DFT results

When an O atom (bonded to 1 In, 1 Ga and 1 Zn; 3.29 Å from the defect) at an O vacancy holding one H (charge -1; as H on metal; the missing O was bonded to 1 In, 1 Ga and 1 Zn; nearest metals Ga at 1.7 Å, In at 2.1 Å, Zn at 2.5 Å, Ga at 2.9 Å and Ga at 3.1 Å) in amorphous oxide with a metal composition of In:Ga:Zn = 1:2:1 is calculated with r²SCAN (remark: not checked against measurements; a learned potential made the glass; it may ionize in a larger cell; metals trap two of the electrons, and in HSE06 such forms are almost never as stable as charge +1; without the cell's charged background, about 0.2 eV higher per unit of positive charge; with the core hole its sign may differ), the initial-state O 1s core-level binding energy shift relative to the O average in the defect-free film is -0.31 eV and the defect-induced initial-state shift in the O 1s binding energy of the same atom is 0.12 eV. We ran r²SCAN on an O atom (bonded to 2 In and 1 Zn; 1.51 Å from the defect) at interstitial H (charge +1; as a hydroxyl; nearest metals Ga at 2.3 Å, Ga at 2.3 Å, Zn at 2.5 Å, In at 2.9 Å and In at 3.0 Å) in reduced-density amorphous InGaZnO4 (ρ = 5.53 g cm⁻³) (remark: not checked against measurements; a learned potential made the glass; includes a lasting rearrangement of the glass; without the cell's charged background, about 0.2 eV higher per unit of positive charge; with the core hole its sign may differ) and found that its initial-state O 1s core-level binding energy shift relative to the O average in the defect-free film is -0.06 eV and its defect-induced initial-state shift in the O 1s binding energy of the same atom is 0.31 eV. We ran r²SCAN on an O atom (bonded to 4 Zn; 3.94 Å from the defect) at an O vacancy holding one H (charge -1; as H on metal; the missing O was bonded to 2 Ga and 1 Zn; nearest metals Zn at 1.6 Å, Ga at 1.8 Å, Zn at 3.0 Å, Ga at 3.2 Å and Zn at 3.3 Å) in amorphous GaZnO_x (Ga/Zn = 1/2) (remark: not checked against measurements; a learned potential made the glass; metals trap two of the electrons, and in HSE06 such forms are almost never as stable as charge +1; without the cell's charged background, about 0.2 eV higher per unit of positive charge; with the core hole its sign may differ) and found that its initial-state O 1s core-level binding energy shift relative to the O average in the defect-free film is 0.13 eV and its defect-induced initial-state shift in the O 1s binding energy of the same atom is -0.06 eV. When an O atom (bonded to 1 In and 2 Ga; 3.04 Å from the defect) at interstitial H (charge -1; as H on metal; nearest metals In at 1.8 Å, Zn at 2.2 Å, Zn at 2.9 Å, Zn at 2.9 Å and Ga at 3.1 Å) in amorphous oxide with a metal composition of In:Ga:Zn = 1:3:2 is calculated with r²SCAN (remark: not checked against measurements; a learned potential made the glass; usually not the lowest form at this charge; includes a lasting rearrangement of the glass; without the cell's charged background, about 0.2 eV higher per unit of positive charge; with the core hole its sign may differ), the initial-state O 1s core-level binding energy shift relative to the O average in the defect-free film is 0.39 eV and the defect-induced initial-state shift in the O 1s binding energy of the same atom is -0.10 eV. When an O atom (bonded to 1 In and 2 Ga; 2.33 Å from the defect) at an O vacancy holding one H (charge -1; as H on metal; the missing O was bonded to 3 In and 1 Ga; nearest metals In at 1.8 Å, In at 2.4 Å, Ga at 2.6 Å, In at 3.5 Å and In at 3.6 Å) in amorphous In-Ga-Zn oxide (In:Ga:Zn = 2:1:1) is calculated with r²SCAN (remark: not checked against measurements; a learned potential made the glass; it may ionize in a larger cell; metals trap two of the electrons, and in HSE06 such forms are almost never as stable as charge +1; includes a lasting rearrangement of the glass; without the cell's charged background, about 0.2 eV higher per unit of positive charge; with the core hole its sign may differ), the initial-state O 1s core-level binding energy shift relative to the O average in the defect-free film is -0.15 eV and the defect-induced initial-state shift in the O 1s binding energy of the same atom is -0.30 eV. When an O atom (bonded to 3 In and 1 Zn; 3.44 Å from the defect) at an O vacancy holding one H (charge -1; as H on metal; the missing O was bonded to 2 In and 1 Zn; nearest metals Ga at 1.1 Å, Zn at 1.8 Å, Zn at 2.0 Å, In at 3.3 Å and Zn at 3.4 Å) in amorphous In-Ga-Zn oxide (In:Ga:Zn = 3:1:1) is calculated with r²SCAN (remark: not checked against measurements; a learned potential made the glass; it may ionize in a larger cell; metals trap two of the electrons, and in HSE06 such forms are almost never as stable as charge +1; without the cell's charged background, about 0.2 eV higher per unit of positive charge; with the core hole its sign may differ), the initial-state O 1s core-level binding energy shift relative to the O average in the defect-free film is -0.21 eV and the defect-induced initial-state shift in the O 1s binding energy of the same atom is -0.09 eV. We ran r²SCAN on an O atom (neighbours Ga at 1.82 Å (which has 4 O), Zn at 2.04 Å (3 O), In at 2.10 Å (5 O); 2.38 Å from the defect) at an O vacancy (charge +2; the missing O was bonded to 2 In, 1 Ga and 1 Zn; nearest metals Zn at 1.8 Å, Ga at 2.5 Å, In at 2.6 Å, In at 2.7 Å and Zn at 3.5 Å) in amorphous In-Ga-Zn oxide (In:Ga:Zn = 4:2:3) (remark: not checked against measurements; a learned potential made the glass; the structure isn't a minimum in HSE06; without the cell's charged background, about 0.2 eV higher per unit of positive charge; with the core hole its sign may differ) and found that its initial-state O 1s core-level binding energy shift relative to the O average in the defect-free film is 0.20 eV and its defect-induced initial-state shift in the O 1s binding energy of the same atom is 0.76 eV. We ran r²SCAN on an O atom (bonded to 2 In and 1 Ga; 3.03 Å from the defect) at interstitial H (charge -1; as H on metal; nearest metals Ga at 1.7 Å, In at 2.0 Å, Ga at 2.7 Å, In at 3.3 Å and In at 3.3 Å) in amorphous InGaO_x (In/Ga = 1/1) (remark: not checked against measurements; a learned potential made the glass; usually not the lowest form at this charge; without the cell's charged background, about 0.2 eV higher per unit of positive charge; with the core hole its sign may differ) and found that its initial-state O 1s core-level binding energy shift relative to the O average in the defect-free film is -0.24 eV and its defect-induced initial-state shift in the O 1s binding energy of the same atom is 0.03 eV. When an O atom (bonded to 2 In and 1 Ga; 2.62 Å from the defect) at an O vacancy holding two H (charge +2; as one H on metal and a hydroxyl; the missing O was bonded to 3 In and 1 Zn; nearest metals Zn at 1.9 Å, In at 2.0 Å, In at 2.3 Å, In at 2.9 Å and Zn at 3.7 Å) in amorphous oxide with a metal composition of In:Ga:Zn = 1:1:2 is calculated with r²SCAN (remark: not checked against measurements; a learned potential made the glass; without the cell's charged background, about 0.2 eV higher per unit of positive charge; with the core hole its sign may differ), the initial-state O 1s core-level binding energy shift relative to the O average in the defect-free film is 0.43 eV and the defect-induced initial-state shift in the O 1s binding energy of the same atom is 0.14 eV.